First-principles data

- Ge-doped SrTiO₃ perovskite (1 Ge replacing Ti per 8 f.u.), stress-free, space group R-3, pseudocubic axes a ≤ b ≤ c, single domain at 0 K and fixed strain: DFT (LDA) (remark: the same calculation in r2SCAN+rVV10 missed its lab check; functionals disagree on whether it's polar; its symmetry isn't settled; omits the quantum motion that keeps real SrTiO3 non-polar) ΔD/(ε0 ΔE) along c between E = ±1 MV/cm 153, polarization change ΔP along c under an applied field of 1 MV/cm 13.44 μC/cm², ESD at 1 MV/cm along c 5.48 J/cm³
- the gas-phase dissociative ionization e⁻ + RhCl(PF3)2 → Rh(PF3)2⁺ + Cl + 2 e⁻: r2SCAN-D4//ωB97X-D3(BJ) (remark: not checked against measurements) thermochemical onset at 0 K 11.33 eV